Simulation summary

Crystal & Symmetry & Method & Result \\
\hline
C$_{13}$H$_{17}$BrCl$_{2}$N$_{2}$OPtS & #2 & r2SCAN+rVV10 & electrons per atom (filled shells, N 2p) 3.0; band centre from the valence band top (filled shells, N 2p) -5.63 eV; electrons per atom (filled shells, H 1s) 0.6; band centre from the valence band top (filled shells, H 1s) -5.64 eV; electrons per atom (filled shells, Pt 5d) 8.6; band centre from the valence band top (filled shells, Pt 5d) -2.03 eV \\
BaMg3GeN4 & Cm & r²SCAN & electrons per atom (filled shells, N 2p) 4.8; band centre from the valence band top (filled shells, N 2p) -1.83 eV \\
Pd$_{3}$YBa$_{2}$Sb$_{4}$ & #115 & r2SCAN+rVV10 & electrons per atom (filled shells, Sb 5s) 1.7; band centre from the Fermi level (filled shells, Sb 5s) -9.35 eV; electrons per atom (filled shells, Sb 5p) 3.9; band centre from the Fermi level (filled shells, Sb 5p) -2.71 eV \\
In$_{2}$AuNi & #164 & r²SCAN & electrons per atom (filled shells, In 5p) 2.0; band centre from the Fermi level (filled shells, In 5p) -3.46 eV \\
AgTl$_{3}$Cs$_{2}$F$_{12}$ & #166 & r²SCAN & electrons per atom (filled shells, Ag 4d) 9.9; band centre from the valence band top (filled shells, Ag 4d) -0.58 eV; electrons per atom (filled shells, F 2p) 5.6; band centre from the valence band top (filled shells, F 2p) -3.51 eV \\
Ba3Cu3Si2 & R-3m & r²SCAN & electrons per atom (filled shells, Ba 5p) 6.0; band centre from the Fermi level (filled shells, Ba 5p) -14.34 eV; electrons per atom (filled shells, Cu 3d) 9.8; band centre from the Fermi level (filled shells, Cu 3d) -3.19 eV; electrons per atom (filled shells, Si 3p) 4.0; band centre from the Fermi level (filled shells, Si 3p) -2.35 eV \\
Ag$_{2}$Sc$_{3}$La & #123 & r²SCAN & electrons per atom (filled shells, Ag 4d) 9.7; band centre from the Fermi level (filled shells, Ag 4d) -5.29 eV \\
GaIr$_{4}$Y$_{2}$Si$_{3}$ & #115 & r²SCAN & electrons per atom (filled shells, Y 4d) 2.0; band centre from the Fermi level (filled shells, Y 4d) -2.99 eV; electrons per atom (filled shells, Ir 5d) 8.1; band centre from the Fermi level (filled shells, Ir 5d) -3.36 eV; electrons per atom (filled shells, Ga 4s) 1.1; band centre from the Fermi level (filled shells, Ga 4s) -7.47 eV \\